pristine rhodium (111) substrate, surface Rh atom (bonded to 9 Rh, and to Si of the adsorbate; 0.1 Å above the adsorbate-free surface's top heavy atom) beside reacted SiMe2Cl2 (split into C2H6ClSi (on Rh) and Cl (on Rh)), coverage = 1.01/nm2
functional: PBEsol ΔSCF on r2SCAN+rVV10 geometries
remark: its lab check passed, but had no case like this; other products may be lower
Rh 3d5/2 XPS peak position on a Fermi-referenced binding-energy scale calibrated with one measured line: 307.02 eV
binding energy offset of the rhodium 3d5/2 photoemission peak from the substrate's own peak: -0.20 eV